Crystal	Symmetry	Method	States at the Fermi level [per eV per atom]
CaMg5Au6	P2/m	r2SCAN meta-GGA	0.28
PaCuGe	P-6m2, no. 187	r2SCAN meta-GGA	0.37
Mg2Ag7Al2	Imm2, no. 44	r2SCAN meta-GGA	0.21
PdPt4Ag	P4/mmm, no. 123	r2SCAN meta-GGA	1.32
HfZn2	P-62m, no. 189	r2SCAN meta-GGA	0.17
Ce6PuCoSn2	Fm-3m, no. 225	r2SCAN meta-GGA	0.57
HfNi4Ir	F-43m, no. 216	r2SCAN meta-GGA	0.63
Mg5InSn6	Immm	r2SCAN meta-GGA	0.36